DFT results

We ran r2SCAN+rVV10 fit to orders on Cs2BeMn2Te4 (#134) (transition: Néel) and found that its T_N^MF (total-energy mapping) is 354 K, its Curie–Weiss temperature Θ_CW from exchange parameters fitted to magnetic orderings is -418 K, its spin-wave bandwidth from exchange constants fitted to magnetic orderings is 37 meV and its spin-wave velocity (total-energy mapping) is 16.7 km/s.
We ran r2SCAN+U fit to orders on SrLaCoO4 (#12) (transition: Néel) and found that its T_N^MF (total-energy mapping) is 108 K, its Curie–Weiss temperature Θ_CW from exchange parameters fitted to magnetic orderings is -69 K, its spin-wave bandwidth from exchange constants fitted to magnetic orderings is 17 meV and its spin-wave velocity (total-energy mapping) is 12.0 km/s. In experiments on SrLaCoO4 (K2NiF4 type, I4/mmm), the Curie-Weiss temperature is -1400 K (powder, Curie-Weiss fit above 600 K, Faraday method).
We ran r2SCAN fit to orders, mean field on rock-salt MnO (#225) (transition: Néel) and found that its T_N^MF (total-energy mapping) is 245 K.
When MoF3 (R-3c) (transition: Néel) is calculated with r2SCAN fit to orders, the T_N^MF (total-energy mapping) is 186 K, the Curie–Weiss temperature Θ_CW from exchange parameters fitted to magnetic orderings is -185 K, the spin-wave bandwidth from exchange constants fitted to magnetic orderings is 32 meV and the spin-wave velocity (total-energy mapping) is 11.7 km/s.